Simulation summary

initially clean TiN(100) with 8.4 O atoms added per nm², recoil ejection of TiO4 from the surface, Ti at z_top − 0.25 Å (z_top = highest atom), TiO4 kicked as one unit along the outward normal with its shared ligands, bonded to the surface via 1 Ti-N and 4 O-Ti, A = 0.71 nm², T = 0 K, 29.64 eV recoil, single trajectory by r²SCAN molecular dynamics → maximum atomic displacement in the slab as the TiO4 clears the surface 0.75 Å
reconstructed bare monoclinic HfO2(001) with 5.7 nm⁻² of O sites then each taken by 2 F, recoil ejection of HfF4 from the surface, Hf at z_top − 1.69 Å (z_top = highest atom), HfF4 kicked as one unit along the outward normal with its shared ligands, bonded to the surface via 3 Hf-O and 3 F-Hf, A = 1.06 nm², T = 0 K, 11.91 eV recoil, single trajectory by r²SCAN molecular dynamics (remark: may be off, as the trajectory didn't conserve energy well) → maximum atomic displacement in the slab as the HfF4 clears the surface 1.34 Å
Si(110), with one H on each top Si atom, then modified (added HCl: 1.6 per nm²), recoil ejection of SiHCl2 from the surface, kick along the outward normal to the group SiHCl2 as a whole, which has 1 Si-Si bond to the surface and whose Si lies 1.09 Å below the highest atom, 1.25 nm² cell at 0 K, one trajectory after a recoil of 4.212 eV by r²SCAN molecular dynamics → maximum atomic displacement in the slab as the SiHCl2 clears the surface 0.33 Å
fluorinated MgO(111), with 13.1 bridging F per nm², recoil ejection of MgF3 from the surface, Mg at z_top − 0.96 Å (z_top = highest atom), MgF3 kicked as one unit along the outward normal with its shared ligands, bonded to the surface via 3 Mg-O and 6 F-Mg, A = 0.91 nm², T = 0 K, 19.11 eV recoil, single trajectory by r²SCAN molecular dynamics → maximum atomic displacement in the slab as the MgF3 clears the surface 0.23 Å
amorphous InGaZnO4 slab, bare before O was replaced by 2 F at 0.9 per nm², recoil ejection of InF from the surface, kick along the outward normal to the group InF as a whole with ligands that it shared with its neighbours, which has 3 In-O and 1 F-Ga bonds to the surface and whose In lies 1.10 Å below the highest atom, 1.16 nm² cell at 0 K, one trajectory after a recoil of 13.1 eV by r²SCAN molecular dynamics (remark: a learned potential made the glass) → maximum atomic displacement in the slab as the InF clears the surface 0.76 Å
initially bare β-Si3N4(10-10), then modified (added HF: 0.8 per nm²), recoil ejection of SiF from the surface, 15.37 eV center-of-mass recoil of SiF along the outward normal, with its Si atom 1.58 Å below the highest atom and 3 Si-N bonds to the substrate, cell area 1.32 nm², T = 0 K, one trajectory by r²SCAN molecular dynamics → maximum atomic displacement in the slab as the SiF clears the surface 0.93 Å